{"compound": "GaLaBaO4", "space_group": "I4mm, tetragonal", "system": "+3% uniaxial strain along [001], other dimensions held", "method": "DFT (PBE)", "remark": "doubtful", "stress along the uniaxial loading direction (positive for tension) [GPa]": 0.438}
{"compound": "GaZn5", "space_group": "P-6m2, hexagonal", "system": "-3% uniaxial strain along [1-100]", "method": "WC", "stress along the uniaxial loading direction (positive for tension) [GPa]": -4.116}
{"compound": "Sr2CuO2Br2", "space_group": "I4/mmm", "system": "+0.75% uniaxial strain along [001]", "method": "PBE+D3(BJ)", "remark": "doubtful", "stress along the uniaxial loading direction (positive for tension) [GPa]": 0.055}
{"compound": "Zr2PbBaO6", "space_group": "P4/mmm, tetragonal", "system": "-3% uniaxial strain along [110]", "method": "DFT-LDA", "stress along the uniaxial loading direction (positive for tension) [GPa]": -6.924}
{"compound": "HfF2I2", "space_group": "Cmmm, orthorhombic", "system": "+1.6% uniaxial strain along [100], other dimensions held", "method": "PBE+D3(BJ)", "stress along the uniaxial loading direction (positive for tension) [GPa]": 2.029}
{"compound": "CuCo5", "space_group": "P-62m, hexagonal", "system": "+1.2% uniaxial strain along [1-100]", "method": "DFT (PBEsol)", "remark": "doubtful", "stress along the uniaxial loading direction (positive for tension) [GPa]": 3.357}
{"compound": "ZnNaP", "space_group": "P4/nmm, tetragonal", "system": "+3% uniaxial strain along [001], other dimensions held", "method": "DFT (PBE)", "stress along the uniaxial loading direction (positive for tension) [GPa]": 1.869}
{"compound": "PdPtCo2", "space_group": "Cmmm, orthorhombic", "system": "-2% uniaxial strain along [001]", "method": "PET-OMat-S (machine-learned potential)", "stress along the uniaxial loading direction (positive for tension) [GPa]": -6.073}
{"compound": "AlIrRuTi", "space_group": "P4mm, tetragonal", "system": "+3% uniaxial strain along [001]", "method": "DFT (PBE)", "stress along the uniaxial loading direction (positive for tension) [GPa]": 9.459}
{"compound": "GaIn5Sb6", "space_group": "Pm, monoclinic", "system": "+1.2% uniaxial strain along [010]", "method": "DFT (PBEsol)", "stress along the uniaxial loading direction (positive for tension) [GPa]": 0.657}
{"compound": "Cu2InGaTe4", "space_group": "I-4", "system": "+3% uniaxial strain along [001], other dimensions held", "method": "DFT (PBEsol)", "stress along the uniaxial loading direction (positive for tension) [GPa]": 2.115}
{"compound": "Cu3AgO2", "space_group": "Cmce, orthorhombic", "system": "+2% uniaxial strain along [100]", "method": "DFT (PBE)", "remark": "doubtful", "stress along the uniaxial loading direction (positive for tension) [GPa]": 0.558}
{"compound": "MoW3O12", "space_group": "Amm2, orthorhombic", "system": "-3% uniaxial strain along [100]", "method": "DFT (PBEsol)", "stress along the uniaxial loading direction (positive for tension) [GPa]": -6.559}
{"compound": "Ni9PtFeMn", "space_group": "Amm2, orthorhombic", "system": "+3% uniaxial strain along [100]", "method": "DFT (PBEsol)", "remark": "doubtful", "stress along the uniaxial loading direction (positive for tension) [GPa]": 5.087}
{"compound": "In2GaSb3", "space_group": "Imm2", "system": "+3.6% uniaxial strain along [100]", "method": "vdW-DF-cx", "stress along the uniaxial loading direction (positive for tension) [GPa]": 1.885}
{"compound": "Cu3S2Se", "space_group": "P-6m2, hexagonal", "system": "+2.4% uniaxial strain along [0001]", "method": "DFT (PBEsol)", "remark": "doubtful", "stress along the uniaxial loading direction (positive for tension) [GPa]": 3.620}
{"compound": "NaCl-type SnSb", "system": "+2% uniaxial strain along [111], other dimensions held", "method": "DFT (PBE)", "remark": "doubtful", "stress along the uniaxial loading direction (positive for tension) [GPa]": 1.147}
{"compound": "Ni3CdO4", "space_group": "Pm-3m, cubic", "system": "+1% uniaxial strain along [111], other dimensions held", "method": "DFT (PBEsol)", "stress along the uniaxial loading direction (positive for tension) [GPa]": 2.424}
{"compound": "Ga6SbBi5", "space_group": "Cm, monoclinic", "system": "-1.5% uniaxial strain along [010]", "method": "BLYP", "stress along the uniaxial loading direction (positive for tension) [GPa]": -0.705}
{"compound": "Ge2BiGaTe5", "space_group": "P3m1", "system": "+3% uniaxial strain along [1-100]", "method": "rev-vdW-DF2", "stress along the uniaxial loading direction (positive for tension) [GPa]": 0.888}
{"compound": "AlCuPt2", "space_group": "P4/mmm, tetragonal", "system": "+3% uniaxial strain along [110], other dimensions held", "method": "DFT-LDA", "remark": "doubtful", "stress along the uniaxial loading direction (positive for tension) [GPa]": 10.23}
{"compound": "FeAgO2", "space_group": "Cmcm, orthorhombic", "system": "+1% uniaxial strain along [100]", "method": "DFT (PBE)", "remark": "doubtful", "stress along the uniaxial loading direction (positive for tension) [GPa]": 1.323}
{"compound": "ZnMg3O4", "space_group": "R-3m, rhombohedral", "system": "+0.5% uniaxial strain along [0001]", "method": "DFT (PBE)", "remark": "doubtful", "stress along the uniaxial loading direction (positive for tension) [GPa]": 1.825}
{"compound": "Al2CuTi", "space_group": "Imm2, orthorhombic", "system": "+3% uniaxial strain along [010]", "method": "DFT (PBE)", "remark": "doubtful", "stress along the uniaxial loading direction (positive for tension) [GPa]": 5.136}